First-principles data

- bare W(110), surface W atom (bonded to 10 W, and to Si of the adsorbate; level with the adsorbate-free surface's top heavy atom) beside reacted SiF4 (split into F3Si (on W) and F (on W)), coverage 0.88 per nm²: r2SCAN on r2SCAN+rVV10 geometries (remark: other products may be lower) ground-state partial charge on W from Bader analysis 0.01 e, net Bader charge of the core-ionized tungsten atom, core-hole charge included -0.64 e